O-deficient, Cd-doped monoclinic ZrO$_2$ (P21/c), 6.25% of cation sites holding Cd and 3.12% of O sites empty for charge neutrality (stress-free, one quasi-random Zr30Cd2O62 cell) was studied in r²SCAN+rVV10, where its mean BEC of Cd equals 2.47 e, its mean BEC of Zr equals 5.25 e and its mean BEC of O equals -2.62 e.
Within r²SCAN+rVV10, Cd-doped tetragonal (P42/nmc) ZrO$_2$ with Cd on 9.38% of cation sites and compensating vacancies on 4.69% of O sites (stress-free, one quasi-random Zr29Cd3O61 cell) (remark: the tetragonal cell is distorted, and is tetragonal only on average) is found to have a mean BEC of Cd of 2.57 e, a mean BEC of Zr of 5.38 e and a mean BEC of O of -2.68 e.